RPBE//r2SCAN+rVV10 predicts that the reaction O-H* + HfI4 → O-HfI3* + HI (first ligand exchange) on alpha-cristobalite SiO₂ (101) surface, single silanol coverage 4.9 /nm² (1.63 nm² cell) (remark: r2SCAN+rVV10 missed its lab check on barriers; a lower path may exist) has an activation energy from the adsorbed state of 0.87 eV, a transition state energy with respect to the isolated reactants of 1.05 eV, an E_a,rev (from an intermediate) of 0.66 eV and an overall reaction barrier, maximum energy rise from any state to a subsequent state, including product desorption of 1.05 eV.
r2SCAN+rVV10 gives the reaction C5H13O2Si* + H2 → C5H14O2Si + H* at a full inhibitor layer of trimethoxy(propyl)silane (bound by Si(nPr)(OMe)3 → SiC5H13O2* + CH2O* + ½ H2; 2.0 per nm²) on clean W(110) (1.48 nm² cell) (remark: the reference surface relaxed to a lower form) a q_Bader of the reacting Si atom at the transition state of 2.21 e.
r²SCAN gives hexagonal GaN (gallium nitride) in P6₃mc, No. 186 (wurtzite structure, in tension along [10-11], other stresses relaxed) a transverse strain perpendicular to the loading direction and to [-12-10] at 15% tensile strain of -5.0 %, a transverse strain perpendicular to the loading direction and to [-12-10] at 17.5% tensile strain of -5.9 % and a transverse strain perpendicular to the loading direction and to [-12-10] at 18.8% tensile strain of -6.3 %.
r2SCAN-D4/SMD//B3LYP-D4 predicts that the splitting of Ti(OH)₂F-OTi(OH)₃ (TiO₂ model cluster) at the Ti–O bond by H₂O₂ (its O–O bond remaining unbroken) under aqueous conditions (3 further explicit waters, etchant at 1 mol/L, a path on which the metal first binds the new group) (remark: this method missed its lab check; includes the metal's uptake of water; the metal may hold too few waters; forms with a further bridge, which can be much lower, were left out) has a G_rel of the reactant complex (RC) at 25 °C, with the infinitely separated reactants set to zero of -2.6 kJ/mol, a free energy of the Ti–O bond-forming transition state TS1 relative to the isolated reactants at 25 °C of 7.5 kJ/mol, a Gibbs energy change at 25 °C from the separated reactants to the first intermediate (bond uncleaved, metal bearing a new group other than water) of -10.0 kJ/mol, a TS2 free energy referenced to the free reactants (H-transfer step, T = 25 °C) of -7.8 kJ/mol, a relative Gibbs energy ΔG of INT2 (bond uncleaved, incoming non-water group bound to the metal, 25 °C, separated reactants as zero) of -16.1 kJ/mol and a third-intermediate free energy relative to infinitely separated reactants (non-water ligand added to the metal, bond still intact, T = 25 °C) of -67.5 kJ/mol.
ωB97X-D3(BJ) gives gaseous WO2⁺ (doublet, cation of: tungsten dioxide) a Hirshfeld charge on W of 1.32 e, a Hirshfeld partial charge on each oxygen atom of -0.16 e, a W Hirshfeld spin population of 1.03 and a Hirshfeld ρ_s per O atom of -0.02.
harmonic transition-state theory on r2SCAN+rVV10//rev-vdW-DF2 predicts that MoOI₂* dissociation to MoOI* + I* at the (111) surface of molybdenum (remark: the same calculation in rev-vdW-DF2 missed its lab check on barriers) has a base-10 logarithm of the per-site reverse rate constant in s⁻¹ at 300 °C and unit coverages of 8.7.
rev-vdW-DF2//r2SCAN+rVV10 predicts that phenol adsorbed on amorphous Al₂O₃ surface bearing 7.2 OH groups per nm² (1.11 nm² cell) (remark: not checked against measurements; includes a surface proton's move; one patch of a glass that a learned potential made; the slab has a lower form) has an adsorption energy of the intact molecule, negative when bound of -1.18 eV.
HSE06+rVV10 on r2SCAN+rVV10 geometries predicts that isolated Cr atom on substrate-free 1H-WS₂ single layer with two side-by-side through-thickness S divacancies (remark: the same calculation in r2SCAN+rVV10 missed its lab check) has a binding energy at the most stable site, relative to the free atom (positive = bound) of 2.94 eV and a most favorable site energy, adatom on the perfect sheet as reference of -2.11 eV.
transition-state theory on PBE0-D3(BJ) predicts that the gas-phase reaction SeH2 + H2O → SeH(OH) + H2 (remark: not checked against measurements; the barrier from the reactants' complex may be much higher) has a log10 of the pseudo-first-order rate constant in s⁻¹ at 100 Pa of co-reactant and 200 °C of -35.9, a log10 of the pseudo-first-order rate constant in s⁻¹ at 100 Pa of co-reactant and 300 °C of -29.0 and a log10 of the pseudo-first-order rate constant in s⁻¹ at 100 Pa of co-reactant and 400 °C of -24.1.
r2SCAN+rVV10 gives the reaction O-H* + Hf(MeCp)2Me2 → O-Hf(MeCp)2Me* + CH4 (Hf(MeCp)2Me2 = dimethylbis(methylcyclopentadienyl)hafnium) on hydroxylated monoclinic ZrO₂ (-111) surface with a bridging OH density of 4.5 nm⁻² (1.33 nm² cell) a d_TS(H–C) of the bond formed in the reaction of 1.48 Å, a d_TS(Hf–O) of the bond formed in the reaction of 2.15 Å, a d_TS(O–H) of the bond cleaved in the reaction of 1.14 Å, a d_TS(Hf–C) of the bond cleaved in the reaction of 2.63 Å, a lower bound on the imaginary frequency of the transition state of 828 cm⁻¹ and a zero-point energy correction to the transition-state energy relative to the separated reactants of -0.03 eV.
LDA predicts that B3-type AlN:Ge with cation-site occupancies of 12.5% Ge and 4.17% compensating vacancies (stress-free, one quasi-random Al40Ge6N48 cell) (remark: not checked against measurements) has a total energy relative to the wurtzite structure of 46.8 meV per formula unit.
scalar-relativistic r2SCAN gives a single gas-phase pair of neutral Xe and Au atoms (lowest electronic state found) a highest occupied orbital eigenvalue ε_H at 1.5 Å of -3.62 eV, a highest occupied orbital eigenvalue ε_H at 1.6 Å of -3.77 eV, a highest occupied orbital eigenvalue ε_H at 1.8 Å of -4.02 eV, a highest occupied orbital eigenvalue ε_H at 2 Å of -4.29 eV, a highest occupied orbital eigenvalue ε_H at 2.2 Å of -4.59 eV and a highest occupied orbital eigenvalue ε_H at 2.4 Å of -4.89 eV.
r²SCAN predicts that a normal Si–Si bond in the vicinity of the Si₀.₇₅Ge₀.₂₅(001)/SiO₂ interface (Si₀.₇₅Ge₀.₂₅ at the in-plane lattice constant of Si) (1.6 Å into the Si0.75Ge0.25 from interface 1, total charge 0, reaction: Si-Si + NH3 → Si-NH2 + H-Si) (remark: one path at one site in one model; not checked against measurements) has an apparent activation energy relative to the separated neutral site and gas-phase NH₃ of 2.73 eV and an E_FS relative to neutral site + NH₃(g) of 1.03 eV.
r²SCAN gives cleavage on the (01-12) plane of rhombohedral LiNbO₃ (lithium niobate) in R3c, No. 161 (LiNbO3-type structure, cut between atomic planes 0.98 Å apart, with Li outermost on one side and O on the other) a traction at a rigid opening displacement of 1.05 Å of 13.3 GPa, a traction at a rigid opening displacement of 1.4 Å of 8.92 GPa, a traction at a rigid opening displacement of 1.9 Å of 4.71 GPa, a traction at a rigid opening displacement of 2.6 Å of 1.78 GPa and a traction at a rigid opening displacement of 3.6 Å of 0.48 GPa.
r²SCAN gives Bi on Mg's site in MgO in Fm-3m (charge +1) an off-center displacement of Bi of 0.00 Å.
HSE gives a vacancy of B next to interstitial H in h-BN in P63/mmc (at the measured lattice, charge 0, spin 1, about C2v symmetry, nucleus: B with 3 N at 1.44 to 1.45 Å, 3.7 Å from the atom with the most spin, mean of 2 alike) a ¹¹B nuclear quadrupole coupling eQV_zz/h of 3.70 MHz, a quadrupolar asymmetry parameter η_Q of 0.03, a ∫(ρ↑ − ρ↓) dV over the atom's Voronoi cell of 0.008 electrons, a s-projected spin magnetization within the atom's PAW sphere of 0.002 electrons and a p-orbital spin population in the atom's PAW sphere of 0.006 electrons.
HSE06 on r2SCAN geometries predicts that an O atom (bonded to 1 Ga and 3 Zn at 1.87 to 2.43 Å) in amorphous oxide with a metal composition of In:Ga:Zn = 1:3:2 (defect-free, quenched sample 7) (remark: such values missed their lab check; a learned potential made the glass) has a C_Q(¹⁷O) of 3.08 MHz.
r2SCAN+rVV10 predicts that one Hf atom on free-standing pristine monolayer 1T-PtS2 (at the transition state for passing through) has an E_def of the sheet of 7.71 eV.
r²SCAN predicts that interstitial O next to interstitial O in InGaZnO4 in P2/m (Ga and Zn ordered in rows, charge -2, C1 symmetry, atom: the defect's O nearest to Ga, with 2 Ga and 1 Zn as neighbours) (remark: the structure may be metastable in r2SCAN; may depend on the cell's size and k-points) has an ω_E (stiffest axis, all other atoms clamped) of 749 cm⁻¹, a middle principal Einstein frequency of the atom with the rest of the lattice held fixed of 569 cm⁻¹ and a lowest vibrational wavenumber from the single-atom partial Hessian (all other atoms frozen) of 339 cm⁻¹.
r2SCAN+rVV10 gives rutile-structured TiO₂ ((101) film at +1% biaxial strain, space group P1) (remark: not checked against measurements; its symmetry isn't settled) an O character of the VBM of 0.96 and a normalised weight w_Ti at the conduction band edge of 0.96.
HSE06 ΔSCF gives a Zr atom (bonded to 6 O at 2.01 to 2.36 Å; 2.2 Å from the defect's centre; 3.7 Å into the orthorhombic Hf0.5Zr0.5O2 from the interface) at an O vacancy (charge 0; 1.8 Å into the orthorhombic Hf0.5Zr0.5O2 from the interface) in a stack of orthorhombic Hf0.5Zr0.5O2(100) on amorphous SiO2 (remark: atoms' shifts narrowly missed their lab check; one small model of the interface; the alloy is an ordered stand-in) a core-level Zr 3d binding-energy shift (relative to the mean line inside the orthorhombic Hf0.5Zr0.5O2 without the defect) of -1.19 eV.
r2SCAN+rVV10 gives Cl2 adsorbed on Si(111), with one CH3 on each top Si atom (coverage 0.87 per nm², intact) (remark: the gap nearly closes, so it's sensitive to the cell and method) a shortest nonbonded Cl···H distance between adsorbate Cl and surface H of 3.03 Å and a largest Cl-Cl bond length change, adsorbed minus free molecule of 0.024 Å.
B2GP-PLYP-D3(BJ)//ωB97X-D3(BJ) gives the unimolecular decomposition of GaCl₃(CO)(g) to GaCl₂(CO)(g) and Cl(g) (remark: not checked against measurements) a bond dissociation energy (BDE) at 0 K of 4.26 eV.
transition-state theory on rev-vdW-DF2//r2SCAN+rVV10 predicts that the reaction MoO2Cl2 → MoO2Cl* + Cl* on bare Pt(111) (1.07 nm² cell, gas at 10 Pa) (remark: this method missed its lab check on sticking probabilities; a higher saddle may lie on the way; a lower path may exist; its electronic state is in doubt; the adsorbed molecule has a nearly broken bond; the product can fall back, so it assumes a further step that takes 1 s) has a log10 of the net turnover frequency in s⁻¹ at 150 °C, neglecting competing reactions of 1.6, a log10 of the net turnover frequency in s⁻¹ at 250 °C, neglecting competing reactions of -1.1, a log10 of the net turnover frequency in s⁻¹ at 350 °C, neglecting competing reactions of -3.0 and a log10 of the net turnover frequency in s⁻¹ at 450 °C, neglecting competing reactions of -4.4.
a collision-limit estimate on ωB97M(2)//PBE0-D3(BJ) gives the gas-phase reaction Mg(nPr)2 → Mg(nPr) + nPr (remark: not checked against measurements) an upper bound on log10(k∞/s⁻¹) at 200 °C of -6.6, an upper bound on log10(k∞/s⁻¹) at 300 °C of -1.9 and an upper bound on log10(k∞/s⁻¹) at 400 °C of 1.4.
HSE gives an O vacancy (charge +1; the missing O was bonded to 2 In and 1 Zn; nearest metals In at 1.5 Å, In at 2.5 Å, Zn at 2.7 Å, Ga at 3.2 Å and In at 3.5 Å) in amorphous oxide with a metal composition of In:Ga:Zn = 3:1:1 (remark: not checked against measurements; a learned potential made the glass) an E_q − ½(E_(q−1) + E_(q+1)) (> 0: charge state q never stable) of 0.80 eV.
rev-vdW-DF2//r2SCAN+rVV10 predicts that an inhibitor layer of 1,2,4-triazole (bound by triazole → C2H3N3*) on clean Ru(0001) (1.57 nm² cell) (remark: r2SCAN+rVV10 missed its lab check on layers' densities and losses) has a reaction energy per added molecule from 3.8 to 4.4 per nm² of -1.63 eV.
r2SCAN with semicore states gives an O atom (bonded to 2 In and 1 Ga at 1.86 to 2.15 Å) in amorphous oxide with a metal composition of In:Ga:Zn = 1:4:1 (defect-free, quenched sample 1) (remark: such values missed their lab check; a learned potential made the glass) a C_Q(¹⁷O) of 5.09 MHz.
r2SCAN-D4//PBE0-D3(BJ) predicts that the gas-phase reaction SiHMe(OEt)2 + HF → SiHMeF(OEt) + EtOH (remark: not checked against measurements) has an enthalpy of reaction at 298 K of -44.3 kJ/mol.
PBE0-D3(BJ) predicts that gaseous Hf(SH)4 has a permanent electric dipole moment of 0.00 D, a HOMO level of -7.91 eV, a calculated E_gap (HOMO-LUMO) of 5.83 eV, a ZPE of 90.7 kJ/mol, a standard-state entropy at 298 K of 441 J/(mol K) and a harmonic frequency of the mode with the highest IR intensity of 344 cm⁻¹.
ωB97X-D3(BJ) gives gaseous Rh(thd)(CO)2⁺ (doublet, cation of: dicarbonyl(2,2,6,6-tetramethyl-3,5-heptanedionato)rhodium) a Hirshfeld charge on Rh of 0.58 e, a Hirshfeld charge on the 2,2,6,6-tetramethyl-3,5-heptanedionato ligand of 0.06 e, a Hirshfeld fragment charge of each CO ligand of 0.18 e, a Rh Hirshfeld spin population of 0.96, a Hirshfeld spin population on the 2,2,6,6-tetramethyl-3,5-heptanedionato ligand of 0.04 and a Hirshfeld spin per CO of 0.00.
PBE0-D3(BJ) gives the gas-phase reaction B(NMe2)(OH)2 → B(NMe2)(OH) + OH (remark: not checked against measurements) an enthalpy of bond dissociation at 298 K of 578.7 kJ/mol and a ΔS(298 K, 1 bar) for the reaction of 161 J/(mol K).